Calculated properties

Within vdW-DF3-opt2, Cs$_{2}$MgC$_{2}$O$_{6}$ in R$\bar{3}$m is found to have a mean electron effective mass of 0.81 m_e.

Lu$_{2}$Sc$_{2}$S$_{4}$BrCl$_{3}$ in Fmm2 was studied in r²SCAN+D3(BJ), where its mean electron effective mass equals 1.61 m_e.

Tl$_{2}$PtIBr$_{5}$ in I4mm was studied in r2SCAN meta-GGA (remark: doubtful), where its mean electron effective mass equals 0.42 m_e.

Sn$_{2}$ZrSiO$_{6}$ in R3 was studied in HSE06 hybrid DFT, where its mean electron effective mass equals 0.98 m_e.

HfPb$_{2}$GeO$_{8}$ in Imm2 was studied in LAK, where its mean electron effective mass equals 0.20 m_e.

PbMgSeTe in R3m was studied in SCAN (remark: doubtful), where its mean electron effective mass equals 0.23 m_e.

Within mTASK, AgInGa$_{4}$TeS$_{3}$Se$_{4}$ in Cm is found to have a mean electron effective mass of 0.28 m_e.

MgGa$_{2}$SnAs$_{4}$ in I$\bar{4}$2m was studied in r²SCAN+D3(BJ), where its mean electron effective mass equals 0.06 m_e.

RbRhS2 in R-3m was studied in DFT (PBEsol) (remark: doubtful: two programs disagree under PBEsol), where its mean electron effective mass equals 0.35 m_e.

K2AsF5 in I4mm was studied in DFT-LDA, where its mean electron effective mass equals 1.12 m_e.

Within r2SCAN meta-GGA, In$_{2}$Ga$_{2}$AlP$_{5}$ in Imm2 (remark: doubtful) is found to have a mean electron effective mass of 0.39 m_e.

Cs2CaCdP2 in P-4m2 was studied in mBJ, where its mean electron effective mass equals 0.29 m_e.

B$_{4}$Se$_{4}$ClF$_{3}$ in Amm2 was studied in r²SCAN+D4 (remark: doubtful), where its mean electron effective mass equals 0.73 m_e.

Rb2Mg2SbBi in P4mm was studied in HSE06 hybrid DFT, where its mean electron effective mass equals 0.12 m_e.

Within PBEsol+U, Li$_{4}$AuNI$_{2}$ in Immm (remark: doubtful) is found to have a mean electron effective mass of 0.26 m_e.

LiScRhAs in F$\bar{4}$3m was studied in mTASK, where its mean electron effective mass equals 0.37 m_e.

Within rev-vdW-DF2, KNaYScSe$_{4}$ in P2/m (remark: doubtful) is found to have a mean electron effective mass of 0.64 m_e.

Within DFT-LDA, KLi2Sb in Fm-3m is found to have a mean electron effective mass of 0.48 m_e.

Within r²SCAN-L, CsSiTe$_{3}$ in P$\bar{1}$ is found to have a mean electron effective mass of 0.54 m_e.

Ca$_{2}$Zn$_{3}$O$_{5}$ in R3m was studied in DFT-LDA, where its mean electron effective mass equals 0.24 m_e.

Within MN15-L, MgHgTe$_{2}$ in P3m1 is found to have a mean electron effective mass of 0.06 m_e.

Within r2SCAN meta-GGA, NaLiBe2P2 in P-3m1 is found to have a mean electron effective mass of 0.43 m_e.

Within r2SCAN meta-GGA, Al$_{2}$GaPO$_{7}$ in Cm is found to have a mean electron effective mass of 0.43 m_e.

Within DFT-LDA, Ag$_{2}$SnGeBr$_{6}$ in R3 is found to have a mean electron effective mass of 1.16 m_e.